r²SCAN+U gives CrPaSi2O8 (I-4m2) a calculated bandgap energy of 1.7 eV.